crystal	case	theory	remark	formation energy at the most stable site (charge 0) [eV]
O vacancy in a-InGaZnO4 (quench rate 270 K/ps)	168-atom supercell, sample 5, EF at the CBM, referenced to ½O2	r²SCAN	a learned potential made the glass; not checked against measurements	2.28